{"compound": "Fe₂Rh₉Ir", "space_group": "P4/mmm, #123", "method": "DFT (r2SCAN)", "volume [Å³/atom]": 13.6}
{"compound": "Y₄PtIn", "space_group": "F4̄3m, #216", "method": "DFT (r2SCAN)", "volume [Å³/atom]": 27.2}
{"compound": "Cu₂AlBr₆", "space_group": "C2/m, #12", "method": "r²SCAN+U+rVV10", "volume [Å³/atom]": 28.3}
{"compound": "ordered Zr₀.₈Ti₀.₂Zn", "space_group": "P4/mmm, #123", "method": "DFT (r2SCAN)", "volume [Å³/atom]": 17.7}